{"formula": "zirconia", "sg": "P42/nmc, no. 137", "case": "tetragonal cell, [110] tension, otherwise stress-free", "xc": "r²SCAN", "remark": "past the first instability in r2SCAN", "true stress at 35% tensile strain [GPa]": 89.1, "true stress at 37.5% tensile strain [GPa]": 91.7, "true stress at 40% tensile strain [GPa]": 93.6, "true stress at 42.5% tensile strain [GPa]": 95.4, "true stress at 45% tensile strain [GPa]": 96.1, "true stress at 47.5% tensile strain [GPa]": 97.1}
{"formula": "bare bixbyite In2O3(111)", "case": "etch step *InF + HF(g) → *InF-F + H (on 1 O) (HF splitting its H-F bond; once the site has reacted with 1 HF), 1.78 nm² cell", "xc": "HSE06-D3(BJ)//r2SCAN+rVV10", "remark": "not checked against measurements", "energy change on adsorption of the intact reactant (negative if bound) [eV]": -1.13, "product energy minus the sum of the isolated reactant energies [eV]": -1.18}
{"formula": "ordered Mg0.125Zn0.875Se", "sg": "F-43m, no. 216", "case": "Mn substituting for Mg (MnMg), chemically ordered alloy, elemental reservoirs (Δμi = 0 for all species)", "xc": "HSE06", "remark": "a hybrid suits this metal reservoir poorly; not checked against measurements", "formation energy ΔEf with the Fermi level at the center of the bandgap [eV]": 0.17, "favoured charge state with the Fermi energy at the middle of the band gap [e]": 0.00, "formation energy (charge 0, Fermi level at VBM) [eV]": 0.17}
{"formula": "Si2Cl6* → 2 SiCl3* on Si-terminated C54 TiSi2(111) with 3.7 CH3CH(CH3)O/nm² preadsorbed", "case": "1.36 nm² of surface per periodic cell", "xc": "rev-vdW-DF2", "remark": "this method missed its lab check on clean surfaces' barriers; the barrier may be too high, as the path starts above the reactants' lowest state; the surface itself rearranges; the layer rearranges into a higher form than its reference, and a lower one may exist; only an estimate, as no saddle converged", "apparent activation energy relative to the gas-phase reactant [eV]": 1.29}